Calculated properties

[RPBE//rev-vdW-DF2] dissociation of adsorbed Al(CH3)3 into adsorbed Al(CH3)2 and adsorbed CH3 on Mo(110) bearing 2.3 acetylacetonate ligands per nm², 1.75 nm² cell, acac: acetylacetonate (remark: the layer has a lower arrangement that the search missed): E_TS relative to the gas-phase reactant = 1.14 eV
[RPBE//rev-vdW-DF2] reaction Ru(PhEt)(chd)* → Ru(cyclo[C(CHCH3)CHCHCHCHCH])(chd)* + H* on Ru(0001) precovered with 7.5 CO per nm², 1.59 nm² cell, PhEt: ethylbenzene, chd: 1,3-cyclohexadiene (remark: the barrier may be too high, as the path starts above the reactants' lowest state; any barrier to entering the layer is left out): E_TS relative to the gas-phase reactant = 2.78 eV
[RPBE//rev-vdW-DF2] Co(CO)3(NO)* → Co(CO)2(NO)* + CO* on Si-terminated CoSi2(111) with 3.6 CO nm⁻² preadsorbed, surface cell area 1.12 nm² (remark: any barrier to entering the layer is left out): E_TS relative to the gas-phase reactant = 1.43 eV
[optB88-vdW//rev-vdW-DF2] WO2Cl2* dissociation into WO2Cl* and Cl* on the Si-terminated (112) surface of tetragonal WSi2 with 5.6 preadsorbed I atoms per nm², surface cell area 1.24 nm² (remark: the same calculation in rev-vdW-DF2 missed its lab check on clean surfaces' barriers; the saddle has no imaginary mode on a rigid slab; the surface itself rearranges; counts from the reactant's rearranged layer; the top may be too high, as its layer is in a higher form than the reactant's; may include a further rebuilding of the surface): E_TS relative to the gas-phase reactant = -0.71 eV, ΔE_TS relative to the clean surface (gas-phase reference for both) = 1.53 eV